DFT results

## Y2ScC [C2/c]
r²SCAN results
DOS within ~0.4 eV of E_F: 1.000 states/eV per atom
G_H: 33.50 GPa
modulus of elasticity (Hill average): 84.62 GPa
energy relative to the composition-weighted average of Y₃C and Sc₃C in their Immm forms: 33.83 meV/atom
Poisson's ratio (Voigt–Reuss–Hill average): 0.263
polycrystalline longitudinal elastic wave velocity v_l: 5.028 km/s

## TaNbCo₃Cu [Amm2], substitutional W on the Ta site, 1 out of 6
rev-vdW-DF2 results
DOS within ~0.4 eV of E_F: 1.306 states/eV per atom

## Cu₃AsS₄ [P4̄3m], substitutional Co on the As site, 1 out of 4
HSE results
DOS within ~0.4 eV of E_F: 0.101 states/eV per atom

## W5Mo3 [R32], neutral Mo vacancy, 32-atom cell
r²SCAN results
DOS within ~0.4 eV of E_F: 0.527 states/eV per atom

## Zr₂Pd₂Ag₂InAl [P4̄m2], substitutional Cd on the In site, 1 out of 4
BEEF-vdW results
DOS within ~0.4 eV of E_F: 0.475 states/eV per atom

## La2Pd6Al [P-3m1]
r²SCAN results
DOS within ~0.4 eV of E_F: 0.302 states/eV per atom

## MnNi₂Zn [P4/mmm]
GGA-PBEsol results
remark: doubtful: it relaxed to a cell whose proportions differ from the given one's by over 8%
DOS within ~0.4 eV of E_F: 0.487 states/eV per atom
electron spin polarization in an energy window around E_F: -12.48 %
highest spin magnetic moment among all atomic sites: 3.434 μ_B

## Ge5Si7C4 [P1], neutral Ge vacancy (site 1 of 5), 32-atom cell
r²SCAN results
DOS within ~0.4 eV of E_F: 0.161 states/eV per atom

## Pt₃Ni₄Al₇ [P4/mmm], substitutional Ga on the Al site (site 4 of 4), doped with 14.3% gallium
GGA-PBEsol results
DOS within ~0.4 eV of E_F: 0.416 states/eV per atom

## Sr₃MgCu₃ [P2₁/m], neutral Sr monovacancy (6-fold site), 28 atoms/cell
r²SCAN results
DOS within ~0.4 eV of E_F: 0.551 states/eV per atom

## MgYPd [P-62m]
HSEsol results
DOS within ~0.4 eV of E_F: 0.625 states/eV per atom

## AgAl [P3m1]
LAK results
DOS within ~0.4 eV of E_F: 0.281 states/eV per atom

## HfNb₂VN₄ [P3m1], neutral N monovacancy (next to 3 Hf, 1 N and 3 V), 32 atoms/cell
GGA-PBEsol results
DOS within ~0.4 eV of E_F: 0.390 states/eV per atom

## ScNi₆Ge₄ [P6̄m2], substitutional Si on the Ge site (9-fold site), 1 out of 12
SOGGA11 results
DOS within ~0.4 eV of E_F: 0.517 states/eV per atom

## TaRuCo [P6₃/mmc]
r²SCAN results
DOS within ~0.4 eV of E_F: 0.601 states/eV per atom

## La₃Ni₇Cu₂ [C2/m], substitutional Co on the Ni site (6-fold site), 1 out of 21
HSE results
DOS within ~0.4 eV of E_F: 0.433 states/eV per atom